DFT results

2D heterostructure CdI$_{2}$/GaSe by r2SCAN+rVV10 with HSE06 band edges → conduction-band edge of CdI$_{2}$ above that of GaSe -0.197 eV
Pbcn CaNb$_{2}$O$_{6}$(100) deposited on F$\bar{4}$3m BeTe(110) by r2SCAN+rVV10 → work of separation per unit area 0.35 J m-2, shortest film–substrate distance 3.15 Å, interface dipole barrier -1.23 eV
Re(0001) on Ti-ended PbTiO3(100) (tetragonal perovskite structure) by r2SCAN+rVV10 with HSE06 band edges → n-type SBH 0.79 eV
FeZn13 on Si(110) by r2SCAN with HSE06 band edges (remark: this method failed its lab check) → n-type SBH 0.42 eV, p-type SBH 0.70 eV
F$\bar{4}$3m TiPtGe(110)/P4mm BaTiO$_{3}$(100) junction by r2SCAN+rVV10 with HSE06 band edges → valence-band edge of TiPtGe above that of BaTiO$_{3}$ 3.05 eV, conduction-band edge of TiPtGe above that of BaTiO$_{3}$ 1.27 eV
R32 Ni3S2(10-11) on Pnnm FeSe2(101) by r2SCAN+rVV10 (remark: this method failed a lab check: work of separation) → work of separation per unit area 1.31 J m-2
N substituting for Si at the PtSi(001)/Si(001) interface, 0.84×10¹⁴ cm⁻² by r2SCAN (remark: another sort of site lies lower; an idealized interface; this method failed its lab check) → energy change on moving the impurity from the main interface site to the Si site in the first atomic layer of PtSi 0.00 eV, site energy when replacing silicon in the interior of PtSi, with the main interface site taken as zero 2.66 eV, site energy when replacing platinum in the interior of PtSi, with the main interface site taken as zero 0.54 eV
P63/mmc C(0001) on I-42d AgInTe2(110) by r2SCAN+rVV10 → shortest film–substrate distance 3.61 Å, interface dipole barrier -0.17 eV
crystalline Hf3TiN4 on amorphous ZrO2 with 4.5 O/nm² between them by r2SCAN with HSE06 band edges (remark: a learned potential made the glass; doubtful) → p-type SBH 3.868 eV
F-43m CdSe(110) on R-3m KPrTe2(10-11) by r2SCAN+rVV10 with HSE06 band edges (remark: 4f levels left out) → valence-band edge of CdSe above that of KPrTe$_{2}$ -0.67 eV, conduction-band edge of CdSe above that of KPrTe$_{2}$ -0.88 eV
C in place of P at the interface of TiN(001) on InP(001), 1.43×10¹⁴ per cm² by HSE06 (remark: the Fermi level reaches a band edge; an idealized interface; the same calculation in r2SCAN failed its lab check on Si and Ge) → Φ$_{Bn}$ 1.01 eV, p-type Schottky barrier height 0.34 eV
Pnma Sb$_{2}$Se$_{3}$(101)/Fm$\bar{3}$m MnS(100) junction by r2SCAN+rVV10 with HSE06 band edges → valence-band edge of Sb$_{2}$Se$_{3}$ above that of MnS -0.82 eV, conduction-band edge of Sb$_{2}$Se$_{3}$ above that of MnS -2.30 eV
Pm$\bar{3}$m LaMg(110)/F$\bar{4}$3m BP(110) by r2SCAN+rVV10 with HSE06 band edges (remark: this method failed a lab check: a barrier's change between two metals on one substrate) → n-type SBH 1.31 eV, p-type SBH 0.64 eV
GaP(001)–NiSi interface by r2SCAN with HSE06 band edges (remark: this method failed a lab check: a barrier's change between two contacts on one III–V crystal; this method failed a lab check: a barrier's change between two nitrides or other such compounds on Si or Ge) → n-type SBH 1.18 eV, p-type SBH 1.06 eV
Fddd TiGe2(111) on Pna21 ZnCl2(100) by r2SCAN+rVV10 (remark: this method failed a lab check: work of separation) → work of separation per unit area 0.50 J m-2
I4/mmm Pt2Si(100) on Fm-3m LaP(100) by r2SCAN+rVV10 (remark: this method failed a lab check: work of separation) → work of separation per unit area 1.82 J m-2
4H-SiC(0001)–ScIn$_{3}$ interface by r2SCAN → γ$_{int}$ 1.16 J m-2
crystalline Mo on top of a-Al$_{2}$O$_{3}$ by r2SCAN (remark: a learned potential made the glass; this method failed its lab check) → effective work function 4.334 eV
Mo(110) on top of BaWO$_{4}$(001) by r2SCAN+rVV10 → equilibrium interface separation d$_{eq}$ 1.47 Å
Cr3Si on Si(110), with segregated H by r2SCAN with HSE06 band edges (remark: this method failed its lab check) → n-type SBH 0.43 eV, p-type SBH 0.69 eV
BAs(001)–RhGa interface by r2SCAN → γ$_{int}$ 1.01 J m-2
In0.125Al0.25Ga0.625As0.25P0.25Sb0.5/Hg0.25Zn0.375Mg0.375S0.4375Se0.5625 on InP(110) by HSE06 + SOC → valence-band edge of In$_{0.125}$Al$_{0.25}$Ga$_{0.625}$As$_{0.25}$P$_{0.25}$Sb$_{0.5}$ above that of Hg$_{0.25}$Zn$_{0.375}$Mg$_{0.375}$S$_{0.4375}$Se$_{0.5625}$ 1.285 eV, theoretical bandgap of In$_{0.125}$Al$_{0.25}$Ga$_{0.625}$As$_{0.25}$P$_{0.25}$Sb$_{0.5}$ 1.158 eV, theoretical bandgap of Hg$_{0.25}$Zn$_{0.375}$Mg$_{0.375}$S$_{0.4375}$Se$_{0.5625}$ 1.880 eV
a-Al$_{0.9}$Ca$_{0.1}$O$_{1.45}$/GaN heterojunction by r2SCAN with hybrid band edges (remark: a learned potential made the glass; this method failed a lab check: barrier for electrons) → conduction band offset (CBO, Al$_{0.9}$Ca$_{0.1}$O$_{1.45}$ minus GaN) 2.231 eV
crystalline Hf$_{3}$AlN$_{4}$ on top of a-HfSiO$_{4}$, interfacial oxygen 4.5 nm⁻² by r2SCAN (remark: a learned potential made the glass) → vacuum work function of the electrode cleaved from the insulator 4.890 eV